Calculated properties

W2S3Se (Pm), sheet, 1 layer / MACE-MPA-0+D3(BJ) (machine-learned potential) / cleaving energy 0.54 J/m2
CdHfCl6 (R3), sheet, 2 layers / PBE+D3(BJ) / cleaving energy 0.18 J/m2
ordered In$_{0.5}$Ga$_{0.5}$Se (P3m1, no. 156), freestanding sheet, 3-layer / MACE-MPA-0+D3(BJ) (machine-learned potential) / cleaving energy 0.31 J/m2
ordered Bi$_2$S$_{1.5}$Te$_{1.5}$ (Cm, no. 8), freestanding sheet, 2-layer / DFT (LDA) / cleaving energy 0.39 J/m2